First-principles data

With r2SCAN+rVV10, we obtain for Fr2LiCmI6 (Fm-3m) an electric field gradient Vzz at Fr of 0.00 ×10²¹ V/m², an electric field gradient Vzz at Li of 0.00 ×10²¹ V/m², an electric field gradient Vzz at I of 14.4 ×10²¹ V/m², an I quadrupolar asymmetry parameter ηQ of 0.00, a modulus of the iodine nuclear quadrupole coupling e²Qq/h of 240 MHz and a highest ν_NQR(I) of 71.9 MHz.
Calculations on In1 Pt2 Ti2 (No. 127) with r2SCAN meta-GGA yield an electric field gradient Vzz at Ti of 4.34 ×10²¹ V/m², a Ti quadrupolar asymmetry parameter ηQ of 0.39, a modulus of the titanium nuclear quadrupole coupling e²Qq/h of 25.9 MHz, a highest ν_NQR(Ti) of 5.47 MHz, an electric field gradient Vzz at In of 6.98 ×10²¹ V/m² and an In quadrupolar asymmetry parameter ηQ of 0.00.